Task: estimate the PBEsol ΔSCF on r²SCAN geometries result for the Ge-Zn pair (Ge_Ga–Zn_Ga) in β-gallium oxide (C2/m, #12) (charge 0, on the Ga site with 4 O at 1.84 to 1.87 Å, atom: Zn with 4 O at 1.90 to 1.97 Å, part of the defect) (remark: such values missed their lab check, which had only other elements).
Answer: core-level Zn 2p binding-energy shift (relative to Zn on Ga's site at charge -1) 0.58 eV

Q: What does r²SCAN ΔSCF give for a Zn atom (with a share of the trapped electrons; neighbours O at 1.98, 1.99 and 2.14 Å; nearest metal Ga at 2.44 Å; 3.31 Å from the defect) at interstitial H (charge -1; as a hydroxyl; nearest metals Ga at 2.4 Å, Zn at 2.7 Å, Ga at 2.7 Å, Ga at 3.0 Å and Zn at 3.1 Å) in amorphous Ga-Zn-O with Ga:Zn = 2:1 (remark: not checked against measurements; a learned potential made the glass; metals trap two of the electrons; without the cell's charged background, about 0.2 eV higher per unit of positive charge)?
A: The core-level Zn 2p binding-energy shift (relative to its element's mean in the defect-free film) is -0.13 eV.

Q: What does HSE06 ΔSCF on r²SCAN geometries give for a Zn atom (neighbours O at 1.95, 1.95, 1.98 and 2.17 Å; nearest metal Zn at 2.86 Å; 2.96 Å from the defect) at interstitial H (charge +1; as a hydroxyl; nearest metals Zn at 2.4 Å, Zn at 2.5 Å, Zn at 2.5 Å, Zn at 2.6 Å and In at 2.7 Å) in amorphous In-Zn oxide (In:Zn = 1:5) (remark: not checked against measurements; a learned potential made the glass; without the cell's charged background, about 0.2 eV higher per unit of positive charge)?
A: The core-level Zn 2p binding-energy shift (relative to its element's mean in the defect-free film) is -0.08 eV.

Task: estimate the HSE06 ΔSCF on r²SCAN geometries result for a Zn atom (neighbours O at 1.93 and 1.96 Å; H at 1.62 Å; nearest metal Ga at 2.65 Å; 1.59 Å from the defect) at an O vacancy with one H 2.4 Å away (charge -1; as H on metal; the missing O was bonded to 1 Ga and 2 Zn; the metals nearest to the vacant site are Zn at 1.5 Å, Ga at 1.6 Å, Zn at 1.6 Å, Zn at 3.5 Å and Ga at 3.6 Å) in low-density a-InGaZnO₄ (ρ = 5.24 g/cm³) (remark: not checked against measurements; a learned potential made the glass; metals trap two of the electrons, and in HSE06 such forms are almost never as stable as charge +1; without the cell's charged background, about 0.2 eV higher per unit of positive charge).
Answer: core-level Zn 2p binding-energy shift (relative to its element's mean in the defect-free film) -0.34 eV

Q: What does r²SCAN ΔSCF give for a Zn atom (neighbours O at 2.01, 2.08, 2.11, 2.13, 2.18 and 2.43 Å; nearest metal Ga at 2.77 Å; 3.75 Å from the defect) at an O vacancy (charge +2; the missing O was bonded to 3 In; nearest metals In at 2.5 Å, In at 2.6 Å, In at 3.0 Å, Zn at 3.2 Å and Zn at 3.4 Å) in amorphous indium gallium zinc oxide with an atomic ratio of In:Ga:Zn = 3:1:2 (remark: not checked against measurements; a learned potential made the glass; without the cell's charged background, about 0.2 eV higher per unit of positive charge)?
A: The core-level Zn 2p binding-energy shift (relative to its element's mean in the defect-free film) is -0.11 eV.

Q: What does PBEsol ΔSCF on r²SCAN geometries give for the Sc-Zn pair (Sc_Ga–Zn_Ga) in hexagonal gallium nitride (charge -1, atom: Zn with 4 N at 2.02 Å, part of the defect) (remark: such values missed their lab check, which had only other elements)?
A: The core-level Zn 2p binding-energy shift (relative to Zn on Ga's site at charge -1) is 0.05 eV.

Q: What does r²SCAN ΔSCF on HSE06 geometries give for a Zn atom (bonded to 4 O at 1.92 to 2.26 Å; 2.6 Å from the defect's centre; 0.9 Å into the amorphous In3GaZn2O8 from the interface) at an O vacancy (charge +2; 0.4 Å into the amorphous Al2O3 from the interface) in a stack of amorphous Al₂O₃ film on amorphous In₃GaZn₂O₈ (remark: atoms' shifts narrowly missed their lab check; one small model of the interface; includes a wider rearrangement of the stack)?
A: The core-level Zn 2p binding-energy shift (relative to the same atom without the defect) is 0.23 eV.

Task: estimate the LAK ΔSCF on r²SCAN geometries result for a Zn atom (neighbours O at 1.94, 2.03 and 2.05 Å; H at 1.64 Å; nearest metal Ga at 3.15 Å; 1.64 Å from the defect) at interstitial H (charge -1; as H on metal; nearest metals Zn at 1.6 Å, Ga at 1.9 Å, Ga at 3.0 Å, Ga at 3.1 Å and Ga at 3.2 Å) in amorphous indium gallium zinc oxide with an atomic ratio of In:Ga:Zn = 1:2:1 (remark: not checked against measurements; a learned potential made the glass; usually not the lowest form at this charge; without the cell's charged background, about 0.2 eV higher per unit of positive charge).
Answer: core-level Zn 2p binding-energy shift (relative to its element's mean in the defect-free film) -0.15 eV